DFT results

We ran HSE06+D3(BJ) on Bi3S3O2 (I4/mmm) (+2.4% biaxial strain in the (001) plane, other dimensions held) and found that its calculated bandgap is 0.85 eV. When Al3Ge (Pm-3m) is calculated with vdW-DF2, the electronic density of states near the Fermi level (within about 0.2 eV) is 0.457 states/eV per atom. We ran DFT (r2SCAN) on Zn4InGaO7 (P6_3/mmc) (+2% uniaxial strain along [1-100]) and found that its total energy per atom referenced to zero strain is 2.169 meV/atom and its σ_uniaxial (tensile > 0) is 2.998 GPa. We ran MACE-MPA-0 (machine-learned potential) on Lu2InSn3O6 (C2/m) (remark: without LO-TO splitting) and found that its maximum zone-center phonon frequency (no LO-TO splitting) is 453 cm-1.